With GGA-PBEsol, we obtain for CuAu-ordered GaInSb2 in P-4m2 (under +3.6% shear between [110] and [001]) a lowest optical phonon at the zone centre (negative if imaginary) of 41.32 cm⁻¹.
With MACE-MPA-0 (machine-learned potential), we obtain for EuGe2-type calcium disilicide (-2.25% (11-20) biaxial strain, out-of-plane dimension fixed) a lowest optical phonon at the zone centre (negative if imaginary) of 190.8 cm⁻¹.
Calculations on ScTiN2 in P4/mmm (at 15 GPa) with LDA yield a density of states within about 0.2 eV of the Fermi level of 0.261 states/eV per atom and a mean Fermi velocity of 7.149 10⁵ m/s.
Calculations on HfZrO4 in Cmmm with GGA-PBE yield a formation energy of -3.43 eV per atom.
Calculations on NbTaN2 in P4/mmm with SevenNet-l3i5 (machine-learned potential) yield a volume of 10.9 Å³ per atom.
With PBEsol+U, we obtain for MnSe (manganese monoselenide) in R-3m (lattice fixed to that of MnS) a net magnetic moment of 0.00 μB per atom.
Calculations on MnYC in P4/nmm with r²SCAN yield a density of states within about 0.2 eV of the Fermi level of 0.730 states/eV per atom.
With PET-OMat-S (machine-learned potential), we obtain for BiZr in P63/mmc (remark: without LO-TO splitting) a highest zone-center phonon frequency of 178 cm⁻¹.
Calculations on TiMoN2 in P-6m2 (-0.5% biaxial strain in the (0001) plane) with TPSS yield a density of states within about 0.2 eV of the Fermi level of 0.510 states/eV per atom.
Calculations on monoclinic copper difluoride in P21/c (-1.5% axial strain in the [001] direction) with GGA-PBE (remark: not the ground state; doubtful) yield a net magnetic moment of 0.33 μB per atom.
Calculations on Ti4CN3 in Cmmm ((100) in-plane biaxial strain of +0.5%) with GFN1-xTB (tight binding) yield an energy relative to the unstrained cell of 0.784 meV/atom and a mean in-plane stress, positive in tension of 2.107 GPa.
Calculations on Bi2OSeCl2 in P-4m2 with GGA-PBEsol (remark: without LO-TO splitting) yield a highest zone-center phonon frequency of 249 cm⁻¹.
With optB86b-vdW, we obtain for a free-standing 2D crystal of WSnS2Se2 (remark: doubtful) a density of states within about 0.2 eV of the Fermi level of 0.311 states/eV per atom.
Calculations on Zr2PbBaO6 in Amm2 ((001) in-plane biaxial strain of +3%) with AM05 yield a calculated band gap of 2.95 eV.
With PET-OMAD-S+D3(BJ) (machine-learned potential), we obtain for HfZrSe4 in P-3m1 (+2% biaxial strain in the (0001) plane) a lowest optical phonon at the zone centre (negative if imaginary) of 34.04 cm⁻¹.
Calculations on AuLiO in I4/mmm with PBE+D3 yield a mean electron effective mass of 0.59 electron masses.